Formula; Symmetry; Functional; Mean interband ε2 from 800 to 2500 nm
PdAg4Au2; No. 65; r2SCAN; 24
VRuIrPt; No. 47; r2SCAN; 65
Sr2IrGa; No. 160; r2SCAN+rVV10; 25
Ir2Cu; No. 164; r2SCAN; 68
Sr2PdZn4Si3; No. 115; r2SCAN; 19
TaV4Fe5; No. 123; r2SCAN; 37
Zr6NiBi2; No. 189; r2SCAN; 32
Ti2AlSb3; No. 115; r2SCAN; 19
TaRh2Au; P4/mmm; r2SCAN; 28
CaYIrGe2; C2/m; r2SCAN; 19
Ta3Fe2; No. 123; r2SCAN; 46
CoPd; No. 65; r2SCAN; 34